First-principles data

LaGaAs in I-4m2, tetragonal was studied in PET-OMat-S (machine-learned potential) (remark: without LO-TO splitting), where its top zone-centre optical mode equals 219 cm^-1.
Within DFT (PBE), Cu4CoNiSn2 in Amm2, orthorhombic (under uniaxial strain of +1.2% in the [001] direction) is found to have a V/N of 13.9 Å³/atom.
In2GaP3 in P3m1, trigonal was studied in DFT (PBE), where its calculated smallest valence-to-conduction band gap at the same k-point equals 0.423 eV.
Mn2HfCrO6 in Pmm2, orthorhombic was studied in DFT (r2SCAN), where its total magnetic moment per atom equals 0.00 μ_B/atom.
CdZnTe2 in Pmm2, orthorhombic (+1.5% (001) biaxial strain) was studied in DFT (PBEsol), where its CBM effective mass equals 0.06 m0.
ScTa in P-3m1, trigonal (in the unit cell of TiTa) was studied in DFT (PBE), where its near-Fermi-level density of states (DOS, window half-width ≈ 0.2 eV) equals 1.082 states/eV per atom and its Fermi velocity averaged over the Fermi surface equals 2.481 10⁵ m/s.
Re3Fe3Pt2 in Amm2, orthorhombic (under uniaxial strain of -4.5% in the [001] direction) was studied in PET-OMat-S (machine-learned potential), where its total energy per atom referenced to zero strain equals 27.71 meV/atom and its uniaxial normal stress (compression negative) equals -15.00 GPa.
Within revTPSS, α-tungsten monoboride in I41/amd, tetragonal is found to have an E_form of -0.46 eV atom⁻¹. When it is measured, the formation enthalpy is -63 kJ/mol, or -0.326 eV/atom (α, tetragonal Bg α-MoB-type, 298 K).